compound; space group; system; method; remark; top zone-centre optical mode [cm-1]
TaNb3Se2; P4mm; -1.5% biaxial strain in the (001) plane; HSE06+D3(BJ); without LO-TO splitting; 279
TiRuFeGe; F-43m; +3% [001] uniaxial strain; DFT (r2SCAN); without LO-TO splitting; 275
La2Au2SbP; P3m1; -; PET-OMat-S (machine-learned potential); without LO-TO splitting; 194
InSn; P4/mmm; -; DFT-PBEsol; without LO-TO splitting; 96
Cr2InB; P63/mmc; on the lattice of Cr2AlB; PET-OMat-S (machine-learned potential); without LO-TO splitting; 782
In4GaAsSb4; R3m; external pressure of 1.5 GPa; DFT (r2SCAN); without LO-TO splitting; 218
HgAlTeI; P3m1; -; DFT-PBEsol; "doubtful: it relaxed to a cell whose proportions differ from the given one's by over 8%; without LO-TO splitting"; 410
VReP2; P-3m1; -; DFT-PBEsol; without LO-TO splitting; 454